DFT results

r2SCAN gives vacancy-compensated Fe-doped Pca2₁ ZrO2, Fe on 6.25% of cation sites and vacancies on 1.56% of O sites (unstressed, a single quasi-random Zr30Fe2O63 supercell, uniform P reversal in which polar and spacer layers trade places) (remark: the same calculation in r2SCAN+rVV10 missed its lab check; real films switch at far lower fields) an intrinsic coercive field from the maximum slope of the switching path, forward of 6.5 MV/cm and a backward-switching intrinsic E_c, from the steepest gradient of the energy–polarization path of 5.7 MV/cm.
harmonic transition-state theory on optB88-vdW//rev-vdW-DF2 gives *SiI3N(CH3)2 → *SiI2N(CH3)2 + *I on TaSi2(10-12) (Si-terminated) (remark: the same calculation in rev-vdW-DF2 missed its lab check on barriers; the surface itself rearranges) a base-10 logarithm of the per-site reverse rate constant in s⁻¹ at 300 °C and unit coverages of -3.4.
r2SCAN gives an O atom (bonded to 3 Ga; 3.94 Å from the defect) at interstitial H (charge -1; as H on metal; nearest metals Zn at 1.8 Å, In at 1.9 Å, Ga at 2.6 Å, Zn at 2.7 Å and Ga at 3.4 Å) in low-density amorphous InGaZnO4 (5.53 g/cm³) (remark: not checked against measurements; a learned potential made the glass; usually not the lowest form at this charge; without the cell's charged background, about 0.2 eV higher per unit of positive charge; with the core hole its sign may differ) an initial-state oxygen 1s core-electron binding energy minus its mean value in the film without defects of 0.75 eV and a change in the atom's initial-state O 1s binding energy on introducing the defect of -0.01 eV.
scalar-relativistic CCSD(T) gives the Se–Os pair (neutral atoms, isolated) (lowest state found, referenced to the free atoms) (remark: not checked against measurements) an interatomic potential energy U(r) at r = 0.5 Å of 3056.8 eV, an interatomic potential energy U(r) at r = 0.6 Å of 1594.7 eV, an interatomic potential energy U(r) at r = 0.7 Å of 889.2 eV, an interatomic potential energy U(r) at r = 0.8 Å of 528.2 eV, an interatomic potential energy U(r) at r = 0.9 Å of 325.5 eV and an interatomic potential energy U(r) at r = 1 Å of 204.0 eV.